First-principles data

Q: What does r²SCAN on HSE06 geometries give for an iron substitutional on titanium in anatase titania [I4₁/amd] (charge 0, spin 2, about D2d symmetry, nucleus: Ti with 6 O at 1.88 to 2.01 Å, 3.04 Å from the atom with the most spin, mean of 4 alike) (remark: not checked against measurements)?
A: The quadrupole coupling eQVzz/h of ⁴⁷Ti is 4.16 MHz.